Calculated properties

crystal  system  functional  remark  Ea (from the adsorbed state) [eV]  ETS relative to the separated reactants [eV]  ΔE‡_rev (adsorbed products → TS) [eV]  effective activation barrier E_eff (maximum height of any state above any preceding state, desorption included) [eV]
α-cristobalite SiO2(101) with a single-silanol density of 4.9 nm⁻²  reaction O-SiH(NMe2)2* + NH2 → O-Si(NMe2)2* + NH3 (hydrogen abstraction by a radical; following O-H* + SiH(NMe2)3 → O-SiH(NMe2)2* + HNMe2; the grafted Si is bonded to one O of the surface), periodic cell with a 1.63 nm² cross section  HSE06-D3(BJ)//r²SCAN+rVV10  not checked against measurements; depends by tenths of an eV on whether the radical is hydrogen-bonded; depends on whether the radical takes a hydrogen bond  0.05  -0.28  1.02  0.58
H/Si(100)-(2×1) with one H at each end of every dimer  reaction Si-H* + SiH4 → Si-SiH3* + H2 (ligand exchange on a hydrogen-ended surface), periodic cell with a 1.18 nm² cross section  HSE06-D3(BJ)//r²SCAN+rVV10 with a ωB97M-V cluster correction  not checked against measurements  2.85  2.58  2.73  2.85